Computed values

Measurements on CaCl2 (Pnnm) find a band gap of 10.5 eV (single crystal, XPS and quantum yield). According to CAM-B3LYP, calcium chloride (space group #225) has a calculated bandgap of 9.26 eV.
According to HSE06+D3(BJ), ZrClBr2 (space group Ama2) (remark: doubtful) has a calculated bandgap of 1.13 eV.